We ran ωB97M-V//r²SCAN+rVV10 with a CCSD(T) cluster correction on the reaction Si-H* + SiMe3(NMe2) → Si-SiMe3* + HNMe2 (ligand exchange on a hydrogen-ended surface) on H-terminated Si(100)-(2×1) with one H per dimer atom (1.18 nm² supercell) (remark: not checked against measurements) and found that its activation energy from the adsorbed state is 1.27 eV, its transition state energy with respect to the isolated reactants is 0.77 eV, its energy barrier of the reverse surface reaction, from adsorbed products is 1.04 eV and its overall kinetic barrier for reaction and desorption (largest cumulative climb between any state and a later one) is 1.27 eV.
We ran r²SCAN+rVV10 on the etch step (*O)Si(OH)3 + HCOOH(g) → *OH + Si(OCHO)(OH)3(g) (HCOOH breaking the last Si-O back bond; once the site has reacted with 1 H2O) on α-quartz SiO2(0001) with 9.7 Q2 silanols (OH groups) per nm² (1.44 nm² supercell) (remark: this method missed its lab check on barriers) and found that its activation energy from the adsorbed state is 2.11 eV, its TS energy relative to separated reactants is 1.35 eV and its transition-state energy relative to the adsorbed products is 1.58 eV.